Simulation summary

tetragonal Li2PbIn in P4/mmm, neutral interstitial B atom, 32-atom cell, from the pure elements by revPBE (remark: doubtful: it includes the strain energy of another functional's geometry) → defect formation enthalpy ΔHf 2.92 eV